Crystal & Space group & Theory & Calculated excess of the least direct gap over the band gap by G0W0, before the exciton [eV] \\
\hline
CaB2O4 & Pbcn & G0W0@r2SCAN & 0.17 \\
La2NbSiN5 & Cc, monoclinic & G0W0@r2SCAN & 0.01 \\
alpha-MgSO4 & - & G0W0@r2SCAN & 0.08 \\
Rb2Sn2O3 & R-3m, rhombohedral & G0W0@r2SCAN & 0.00 \\
monazite-type CaSeO4 & P21/c, monoclinic & G0W0@r2SCAN & 0.00 \\
Cs2O2 & Immm, orthorhombic & G0W0@r2SCAN & 0.05 \\
β-Ag2HgI4 & - & G0W0@r2SCAN & 0.00 \\
YIn3Cl6 & P21, monoclinic & G0W0@r2SCAN & 0.02 \\
LiBaF3 & Pm-3m & G0W0@r2SCAN & 0.00 \\
Lu2NbO5(OH) & P-1 & G0W0@r2SCAN & 0.11 \\
NASICON-type Na4Zr2Si3O12 & - & G0W0@r2SCAN & 0.00 \\
KSr2ScSe4 & Cmmm, orthorhombic & G0W0@r2SCAN & 0.00 \\
K2HfCl6 & P21/c & G0W0@r2SCAN & 0.00 \\
Be5(BF4)2F8 & P-4, tetragonal & G0W0@r2SCAN & 0.01 \\
BaBi2O6 & P-31m, trigonal & G0W0@r2SCAN & 0.07 \\
Cs2PbO3 & Cmcm, orthorhombic & G0W0@r2SCAN & 0.06 \\
NaVMoO6 & Cm & G0W0@r2SCAN & 0.03 \\
barite-type RbClO4 & - & G0W0@r2SCAN & 0.01 \\
RbCaAs & P4/nmm & G0W0@r2SCAN & 0.16 \\
YAP (YAlO3) & - & G0W0@r2SCAN & 0.00 \\
Rb2SeO3 & P-3m1, trigonal & G0W0@r2SCAN & 0.25 \\
Ga2(BO3)F3 & P31c, trigonal & G0W0@r2SCAN & 0.13 \\
KIn2NbS4 & I-42m, tetragonal & G0W0@r2SCAN & 0.18 \\
Na4P2Se6 & Cmce, orthorhombic & G0W0@r2SCAN & 0.09 \\
MgSiF6 & P312, trigonal & G0W0@r2SCAN & 0.18 \\
BaS4O13 & C2/c, monoclinic & G0W0@r2SCAN & 0.00 \\
Lu2B4O8(C2O4) & P-1, triclinic & G0W0@r2SCAN & 0.02 \\
ZrNCl & R-3m, rhombohedral & G0W0@r2SCAN & 0.33 \\
Li3AlP2 & Ibam, orthorhombic & G0W0@r2SCAN & 0.00 \\
Sr2H3Cl & P-3m1, trigonal & G0W0@r2SCAN & 0.00 \\
KCdCl3 & R-3, rhombohedral & G0W0@r2SCAN & 0.06 \\